First-principles data

HSE06 run on NaCuCO3 in #11 finished: calculated Eg^dir = 3.10 eV
r2SCAN+rVV10 run on Pd4AuBi2 in C2/m finished: magnetization M = 0.0 Bohr magnetons per atom
r2SCAN run on LaAg2Si2 in I4/mmm finished: mass per unit volume = 6.90 g/cm^3, decomposition energy ΔEd (compound minus competing phases) = -26 meV per atom, E_coh = 4.29 eV/atom, density of states at the Fermi energy = 0.25 per eV per atom
r2SCAN+rVV10 run on RaGa2H in P3m1 finished: mass per unit volume = 6.69 g/cm^3, decomposition energy ΔEd (compound minus competing phases) = 77 meV per atom, E_coh = 2.93 eV/atom, density of states at the Fermi energy = 0.06 per eV per atom